compound & system & theory & remark & on-site spring constant k_min of oxygen in the most compliant direction [eV/Å²] & on-site force constant of O along the intermediate principal axis [eV/Å²] & maximum principal value of the onsite force-constant tensor Φ_ii of the oxygen atom [eV/Å²] \\
\hline
wurtzite indium mononitride & oxygen at an interstitial site, charge +1, 1 unpaired electron & HSE06 hybrid DFT & from a small supercell, whose images affect the defect strongly; rough, as an atom is too loosely held to be harmonic & 1.9 & 11.4 & 41.0 \\